First-principles data

Al2BP3 in I-4m2 (+1% uniaxial strain along [100], other dimensions held) was studied in PBEsol, where its average nearest-neighbor distance equals 2.207 Å, its distance from boron to the closest atom in its first coordination shell equals 2.090 Å and its maximum distance from B to its first-shell neighbors equals 2.104 Å.